First-principles data

| formula | space group | system | method | remark | result |
|---|---|---|---|---|---|
| cubic tungsten (W) | Pm-3n, #223 | point defect Br$_{\mathrm{i}}$, at 1 bar Br$_2$, assuming no compound formation | RPBE on rescaled r²SCAN geometries | not checked against measurements | log10 of the bromine solubility (atoms per host atom) at 100 °C -128.4; log10 of the bromine solubility (atoms per host atom) at 400 °C -73.6; log10 of the bromine solubility (atoms per host atom) at 800 °C -48.1 |
| bare (111)-oriented iridium surface | - | surface Ir atom (bonded to 9 Ir, and to Co of the adsorbate; level with the adsorbate-free surface's top heavy atom) beside reacted Co(CO)3(NO) (split into C2CoNO3 (on Ir) and CO (on Ir)), adsorbed at a surface density of 0.98 × 10¹⁴ per cm² | r²SCAN on r²SCAN+rVV10 geometries | other products may be lower | initial-state Bader charge of Ir (no core hole) -0.15 e; Bader charge of Ir with the core hole (hole charge included) -0.30 e |